We ran MACE-MPA-0 (machine-learned potential) on the Au-Cu-Sn compound Au5CuSn6 (C2/m, monoclinic) and found that its shear modulus (Hill average) is 16.60 GPa, its Young's modulus (Hill average) is 46.30 GPa, its Poisson's ratio (Hill average) is 0.395, its longitudinal speed of sound in a polycrystal is 3.008 km/s, its transverse speed of sound in a polycrystal is 1.256 km/s and its elastic Debye temperature is 148.4 K.

As measured, SrSe (Fm-3m) has a = 6.24 Å (NaCl type) and a density of 4.53 g/cm³ (NaCl type, calculated (X-ray) density). When rock salt strontium monoselenide (Fm-3m, cubic) is calculated with r²SCAN, the lattice constant a is 6.277 Å, the density is 4.473 g/cm³, the mean distance to the nearest neighbour is 3.139 Å and the shortest distance between two atoms is 3.139 Å.